formula & system & theory & remark & quadrupole coupling C_Q of ⁷¹Ga [MHz] & field-gradient asymmetry η \\
\hline
InGaZnO$_{4}$ in the amorphous state & Ga atom (with a share of the trapped electrons; neighbours O at 1.96, 2.04, 2.10 and 2.20 Å; nearest metal In at 2.74 Å; 3.24 Å from the defect) at interstitial H (charge -1; as a hydroxyl; nearest metals Ga at 2.5 Å, Ga at 2.7 Å, In at 2.8 Å, Ga at 3.2 Å and Zn at 3.2 Å) & LAK on r2SCAN geometries & such values missed their lab check; a learned potential made the glass; it may ionize in a larger cell; metals trap two of the electrons, and in HSE06 such forms are almost never as stable as charge +1; includes a lasting rearrangement of the glass & -19.4 & 0.20 \\